[DFT-PBEsol] hydroxylated (101) face of α-cristobalite SiO2 with 4.9 OH nm⁻² present as single silanols, band of the O-H stretch of weakly hydrogen-bonded OH bonded to Si (the lower in wavenumber of 2 such; one mode per cell) at the reacting site after the step Hf-O-H* + HfCl4 → Hf-O-HfCl3* + HCl (earlier: HfCl4 binds at O-H and loses Cl as HCl, then H2O replaces the grafted group's Cl with OH, releasing HCl (three times)), simulation cell of 1.6 nm² (remark: not checked against measurements; the product may have lower forms; rough, from few k-points): sum of the two in-plane components of the infrared intensity per cell = 300 km/mol
[DFT-PBEsol] (2×1) phase of Cl-covered Si(001), band of the Ge-Cl stretch of Cl bonded to Ge (one mode per cell) at the reacting site before the step H(g) + Cl* → HCl(g) (at a surface Ge atom next to Si), simulation cell of 2.4 nm² (remark: not checked against measurements): IR band intensity per simulation cell (electric field along the surface normal) = 7.7 km/mol